compound  case  method  remark  energy change on moving the solute from a substitutional site in bulk Ir to the segregation site [eV]
Ir(Cu) Σ11 (113)/[1-10] symmetric tilt grain boundary, fcc Ir host with Cu at the boundary  substitutional at an Ir site 2.3 Å from the GB plane, one solute per 0.86 nm²  r²SCAN  this method missed its lab check  0.02